Simulation summary

MS-B86bl gives AgTiZr in P4/nmm an electronic density of states near the Fermi level (within about 0.4 eV) of 0.871 states/eV per atom.
r2SCAN meta-GGA predicts that Sr2ZnHg2Al in P-6m2 has an electronic density of states near the Fermi level (within about 0.4 eV) of 0.555 states/eV per atom.